anatase TiO2 (I41/amd) doped with H on 1.56% of the O sites (9.1×10²⁰ cm⁻³), periodically doped with neutral impurities, r2SCAN cell parameters from before doping / DFT-r2SCAN (remark: the same calculation in HSE06 missed its lab check) / spin-orbit correction to the optical effective mass m*_opt in a rigid-band model of the pristine host at equal electron density 0.0 %
Sn-doped BP (F-43m, 6.7×10²⁰ cm⁻³, 1.56% of B sites substituted), periodically doped with neutral impurities, r2SCAN cell parameters from before doping / DFT-r2SCAN (remark: the same calculation in HSE06 missed its lab check) / spin-orbit correction to the optical effective mass m*_opt in a rigid-band model of the pristine host at equal electron density 0.0 %